Calculated properties

Calculations on CaPbBi2Mn4Al2O16 (Pm) with r2SCAN+rVV10 yield a shear modulus of 53 GPa and a tensile modulus of 137 GPa.
With r2SCAN, we obtain for Pb3Zr6N4 (P63/mmc) an enthalpy of formation of -1.24 eV atom⁻¹.